Calculated properties

Compound & Symmetry & System & Theory & Remark & Result \\
\hline
hexagonal Ni$_{2}$InSn & No. 187 & - & DFT-PBEsol & - & average DOS within approximately ±0.4 eV of the Fermi level 0.510 states/eV per atom; highest Γ-point phonon frequency of the simulation cell 243.0 cm-1 \\
B1 scandium monosulfide & - & - & DFT-PBEsol & - & average DOS within approximately ±0.4 eV of the Fermi level 0.518 states/eV per atom \\
tetragonal HfTa$_{2}$V$_{3}$C$_{6}$ & No. 99 & - & HSE03+SOC & - & average DOS within approximately ±0.4 eV of the Fermi level 0.434 states/eV per atom \\
HfTa5N6 & P-6m2 & - & DFT-r2SCAN & - & average DOS within approximately ±0.4 eV of the Fermi level 0.192 states/eV per atom \\
monoclinic Zr$_{4}$Ti$_{2}$O$_{3}$ & No. 12 & - & DFT (LDA) & - & average DOS within approximately ±0.4 eV of the Fermi level 0.445 states/eV per atom; highest Γ-point phonon frequency of the simulation cell 478.0 cm-1 \\
orthorhombic TaNb$_{2}$Au$_{6}$Ga$_{3}$ & No. 65 & - & HSE03 & - & average DOS within approximately ±0.4 eV of the Fermi level 0.418 states/eV per atom; excess enthalpy over a mechanical mixture of P4/mmm NbAu$_{2}$Ga and P4/mmm TaAu$_{2}$Ga -1.259 meV per atom \\
hexagonal AlCd & No. 187 & 1 + 1 superlattice & DFT (LDA) & - & average DOS within approximately ±0.4 eV of the Fermi level 0.407 states/eV per atom \\
Y6Sb3TeSe2 & C2/m & - & OFR2 & - & average DOS within approximately ±0.4 eV of the Fermi level 0.386 states/eV per atom; excess enthalpy over a mechanical mixture of P4/mmm Y$_{2}$SbTe and P4/mmm Y$_{2}$SbSe -1.115 meV per atom \\
monoclinic Sc$_{3}$HfZr$_{2}$Ni$_{6}$ & No. 12 & - & WC & doubtful: the cells may differ in a second way, such as a distortion that only some of them made, so their differences needn't come from the stated change & average DOS within approximately ±0.4 eV of the Fermi level 0.885 states/eV per atom \\
monoclinic SnSi$_{5}$As$_{8}$ & No. 6 & - & r2SCAN+SOC & - & average DOS within approximately ±0.4 eV of the Fermi level 0.172 states/eV per atom \\
GaAlY$_{4}$Si$_{4}$ & C2/m & - & WC & - & average DOS within approximately ±0.4 eV of the Fermi level 0.486 states/eV per atom \\
SrCaAg2Cu2Si4 & C222 & - & LAK & - & average DOS within approximately ±0.4 eV of the Fermi level 0.303 states/eV per atom \\